Simulation summary

monoclinic arsenic telluride was studied in r²SCAN+D3(BJ), where its harmonic mean of the directional hole effective masses equals 0.149 m_e. Experiment gives As2Te3 (C2/m) a hole mass of 0.5 m_e.

Ag_Au in FeSi-type AuBe (on 1 of 16 sublattice sites) was studied in PBEsol, where its lattice parameter a equals 4.659 Å, its average distance from the impurity site to the 7 nearest atoms equals 2.538 Å and its change in cell volume per atom equals -0.026 %.

Within PET-MAD-S 1.6+D3(BJ) (machine-learned potential), Li5Cl3Br2 in R-3m is found to have a G_VRH of 22.85 GPa, an isotropic Young's modulus in the Voigt–Reuss–Hill (VRH) scheme of 56.04 GPa, a stiffness matrix element C11 of 65.58 GPa, a stiffness matrix element C12 of 19.37 GPa, a stiffness matrix element C13 of 18.17 GPa and a stiffness matrix element C33 of 64.62 GPa.

Within PBEsol, a sheet of BiSbSe3 is found to have a lattice parameter a of 4.056 Å and a z_max − z_min of the atomic positions of 6.916 Å.

Within PBEsol, CaCu5-type lanthanum pentanickel is found to have a lattice parameter a of 4.913 Å, a unit-cell parameter c of 3.921 Å, a crystallographic density Dx of 8.760 g/cm3, an average nearest-neighbor distance of 2.489 Å and an average distance d_avg from Ni to the 6 nearest atoms of 2.427 Å. Experiment gives it a = 5.013, c = 3.986 Å (CaCu5 type, 298 K, X-ray diffraction) and a density of 8.3 g/cm³.

Within PBE+D3(BJ), Cl substituting for Te (site 4 of 4) in InGa3Te4 in P3m1 (under +2% of biaxial strain in the (0001) plane, 25% Cl) (remark: doubtful) is found to have a total magnetic moment per cell of 0.248 μB and a largest local magnetic moment (spin contribution) of 0.050 μB.

Neutral Va_Ti in TiSe (titanium monoselenide) in #62 (supercell of 32 atoms, under titanium-rich conditions) was studied in r2SCAN (remark: doubtful: it includes the strain energy of another functional's geometry), where its ΔEf equals 1.2 eV.

Within PBE, neutral Va_K in KPd2O3 in #166 (24-atom host supercell) (remark: doubtful: the moment doesn't fit the electron count, so bands are partly filled on this k-mesh) is found to have a total magnetic moment per cell of 0.500 μB and a largest local magnetic moment (spin contribution) of 0.070 μB.

The (110) surface of Fe2CoPd in P4/mmm (5.7 Å film) was studied in PBEsol, where its WF equals 4.9 eV.

Mo_Ta in C15 TaV2 in #227 (on 1 of 8 sublattice sites) was studied in PET-MAD-S 1.6 (machine-learned potential), where its energy of substitution equals 0.4 eV.

Within PBE, a (110) slab of orthorhombic nickel monosilicide in #62 (t_film = 8.4 Å) is found to have a WF of 4.6 eV. In the lab, NiSi (Pnma) shows a work function of 4.82 eV.

Within r2SCAN, the (001) surface of rock-salt ScC in Fm-3m (4.6 Å film) is found to have a specific surface energy of 1.5 J/m2.

Within TPSS, neutral O_i in hexagonal close-packed rhenium (36-atom host supercell) is found to have a DOS within ~0.4 eV of EF of 0.791 states/eV per atom.

Within PBE, a (100) slab of rutile vanadium dioxide (t_film = 6.9 Å) is found to have a WF of 5.7 eV. As measured, VO2 (P21/c) has a work function of 4.81 eV.

Within PBE, alpha-GeTe in R3m is found to have a theoretical widest band gap in the vicinity of the Fermi level of 0.408 eV and a theoretical E_gap (HOMO-LUMO) of 0.408 eV. When it is measured, the optical gap is 0.5 eV.

A (110) slab of In2PAs in #122 (t_film = 6.3 Å) was studied in HSE06@PBE, where its electron affinity (EA) equals 4.4 eV.